First-principles data

Within GGA-PBEsol, Pb3GeO8 [P-4m2, #115] is found to have a DOS within ~0.4 eV of EF of 0.114 states/eV per atom.
Within PET-OMat-S (machine-learned potential), La3AuAl3Si2 [P-62m] is found to have a stiffness matrix element C44 of 55.62 GPa and a νH of 0.298.
ZnGeN2 [I-42d] (+1% biaxial strain in the (001) plane, other dimensions held) was studied in r²SCAN, where its mean nearest-neighbour distance equals 1.920 Å, its minimum distance from N to its nearest neighbors equals 1.875 Å and its maximum first-shell bond length around nitrogen equals 2.055 Å.
HfPt4Se9Te [P3m1, #156] was studied in r²SCAN+rVV10+SOC, where its DOS within ~0.4 eV of EF equals 0.217 states/eV per atom.
KTe [Pbam, #55] (-2.4% biaxial strain in the (001) plane, other dimensions held) was studied in r²SCAN, where its energy relative to the unstrained structure equals 5.243 meV per atom and its mean in-plane stress σ∥ (positive = tensile) equals -1.030 GPa.
Within HSE, CdMg5S4Te2 [P3m1, #156] is found to have a calculated electronic band gap of 1.98 eV.
Sr2Mn2OSe2F2 [I4/mmm, #139] was studied in GGA-PBEsol, where its GH equals 36.39 GPa, its Young's modulus E in the Hill approximation equals 92.62 GPa, its maximum local spin moment equals 3.803 μB, its νH equals 0.272 and its isotropic aggregate VP equals 4.673 km/s.
In2Ga2As3Sb [P3m1, #156] (+1.6% uniaxial strain along [1-100]) was studied in DFT-LDA, where its lowest q = 0 optical phonon frequency ν_opt (minus sign if imaginary) equals 29.44 cm^-1.